Calculated properties

1. HfZr2S6 (R-3), Ta substituting for Hf, 1 in 4: optPBE-vdW (remark: doubtful: it includes the strain energy of another functional's geometry) substitution energy E$_{sub}$ 2.08 eV
2. ScGaAl (Pnma, orthorhombic), (100)-oriented surface, film 9.9 angstroms in thickness: PBEsol surface energy 1.71 J/m²
3. polar orthorhombic ZrO$_2$, Fe-on-Zr substitution (Fe$_{\mathrm{Zr}}$), 1/8 substitution: r2SCAN+rVV10 total magnetic moment per cell 4 Bohr magnetons, largest local magnetic moment (spin contribution) 3.201 Bohr magnetons
4. TiCo$_2$NiSi$_2$ (Pmn2$_1$, orthorhombic), neutral Co vacancy (V$_{\mathrm{Co}}$) (4-fold site), 24 atoms per supercell: LDA DOS near E$_F$ (about ±0.4 eV) 0.740 states/eV per atom